Within HISS, an O vacancy near the interface of amorphous La2O3 on amorphous HfO2 (2.2 Å into the amorphous HfO2 from interface 2, at a site bonded to 4 Hf) (remark: one site in one model; the defect moves or rebonds away from this site; not converged with the cell's size; a lower structure may be missing; the same calculation in HSE06 missed its lab check) is found to have a transition level above valence band of amorphous La2O3 (+2/0) of 4.14 eV.

near-interface oxygen vacancy in a-La2O3/a-SiO2 (0.1 Å into the amorphous SiO2 from interface 2, at a site bonded to 2 La + 1 Si) was studied in TASK (remark: one site in one model; a metastable level in HSE06; a nearby site is lower; a lower state of another sort isn't counted; includes a wider rearrangement of the stack; not converged with the cell's size; the same calculation in HSE06 missed its lab check), where its transition level above valence band of amorphous La2O3 (+2/+1) equals 3.17 eV.